Simulation summary

Within DFT (PBEsol), calcium titanium tin oxide (Ca2TiSnO6) in P4/mmm, no. 123 is found to have a cell volume per atom of 12.2 Å3/atom.
Experimentally, ZnO (F-43m) has a band gap of 3.27 eV (zinc blende). Within HSE06@PBE, zinc(II) oxide in F-43m, no. 216 is found to have a theoretical smallest direct gap of 2.334 eV.